First-principles data

Q: What does OFR2 give for RuSb2Sr (P4/nmm) (remark: doubtful)?
A: The average DOS within approximately ±0.2 eV of the Fermi level is 0.391 states/eV per atom.

Task: estimate the HSE12s result for the (110) surface of IrNb8 (I4/mmm) (13.7 Å thin film).
Answer: average DOS within approximately ±0.2 eV of the Fermi level 0.763 states/eV per atom

Q: What does r²SCAN+SOC give for MoTaW5 (Fmm2)?
A: The average DOS within approximately ±0.2 eV of the Fermi level is 0.381 states/eV per atom.

Q: What does r²SCAN give for the (110) surface of Ag5CaLa4 (P4/mmm) (5.2 Å thin film) (remark: doubtful)?
A: The average DOS within approximately ±0.2 eV of the Fermi level is 1.200 states/eV per atom.

Task: estimate the LDA result for Ti4Ga5Sn (P4/m).
Answer: average DOS within approximately ±0.2 eV of the Fermi level 0.495 states/eV per atom

Task: estimate the LDA result for Cu4Ni2Y (I4/mmm).
Answer: average DOS within approximately ±0.2 eV of the Fermi level 0.504 states/eV per atom

Task: estimate the HSE06 result for the (100) surface of Pt5Cu (C2/m) (17.4 Å film).
Answer: average DOS within approximately ±0.2 eV of the Fermi level 0.747 states/eV per atom

Q: What does HSE06 give for Cu2Hf3PtZn3 (P-62m)?
A: The average DOS within approximately ±0.2 eV of the Fermi level is 0.561 states/eV per atom.

Q: What does optB88-vdW give for a (110)-oriented slab of As4Nb5Pd4 (roughly 7 Å in thickness, outermost Pd sites occupied by Ni)?
A: The average DOS within approximately ±0.2 eV of the Fermi level is 0.475 states/eV per atom.

Task: estimate the r²SCAN result for the (110) surface of TaMo10 (C2/m) (8.3 Å film).
Answer: average DOS within approximately ±0.2 eV of the Fermi level 0.860 states/eV per atom

Task: estimate the HSE06 result for GeScTe (P4/nmm).
Answer: average DOS within approximately ±0.2 eV of the Fermi level 0.372 states/eV per atom

Task: estimate the optPBE-vdW result for AgSr5Zn4 (P4/mmm).
Answer: average DOS within approximately ±0.2 eV of the Fermi level 0.704 states/eV per atom

Task: estimate the r²SCAN+SOC result for BiPdYb (F-43m).
Answer: average DOS within approximately ±0.2 eV of the Fermi level 5.516 states/eV per atom and Fermi velocity averaged over the Fermi surface 0.456 10⁵ m/s

Task: estimate the r²SCAN result for the (110) surface of Cs2BiF6 (Fm-3m) (9.9 Å film).
Answer: average DOS within approximately ±0.2 eV of the Fermi level 0.455 states/eV per atom

Task: estimate the PBEsol result for a (100) film of ZrTiAs (about 8 Å thick, with Ta for the outermost Ti).
Answer: average DOS within approximately ±0.2 eV of the Fermi level 0.873 states/eV per atom

Task: estimate the r²SCAN+D3(BJ)-ATM result for the (110) surface of PdPt2 (I4/mmm) (5.9 Å thin film).
Answer: average DOS within approximately ±0.2 eV of the Fermi level 1.825 states/eV per atom

Task: estimate the HSE12s result for the (001) surface of S4SnY5 (I4/m) (11.2 Å thin film).
Answer: average DOS within approximately ±0.2 eV of the Fermi level 0.279 states/eV per atom

Task: estimate the HISS result for HfPd5In4 (P4/mmm).
Answer: average DOS within approximately ±0.2 eV of the Fermi level 0.255 states/eV per atom

Task: estimate the r²SCAN result for BaIr2Sn2 (Fddd).
Answer: average DOS within approximately ±0.2 eV of the Fermi level 0.557 states/eV per atom

Task: estimate the PBEsol result for NbRuNiAl (I-4m2).
Answer: average DOS within approximately ±0.2 eV of the Fermi level 0.675 states/eV per atom, Fermi velocity averaged over the Fermi surface 2.398 10⁵ m/s, G_H 66.49 GPa, isotropic Young's modulus in the Voigt–Reuss–Hill (VRH) scheme 181.0 GPa, c11 254.3 GPa and c12 190.5 GPa

Task: estimate the r²SCAN result for a (001)-oriented slab of MgNiSc (≈8-Å-thick layer with the outermost Mg substituted by Cd, indices in the ordered crystal's lattice basis).
Answer: average DOS within approximately ±0.2 eV of the Fermi level 0.821 states/eV per atom

Task: estimate the PBEsol result for the (110) surface of FeGa2Y8 (C2/m) (4.8 Å thin film).
Answer: average DOS within approximately ±0.2 eV of the Fermi level 1.058 states/eV per atom

Task: estimate the PBEsol result for the (11-20) surface of CuGe (P63/mmc) (11.3 Å thin film).
Answer: average DOS within approximately ±0.2 eV of the Fermi level 0.395 states/eV per atom

Q: What does MVS give for the (10-10) surface of Ta2Mo2CN (P-3m1) (13.4 Å film)?
A: The average DOS within approximately ±0.2 eV of the Fermi level is 0.654 states/eV per atom.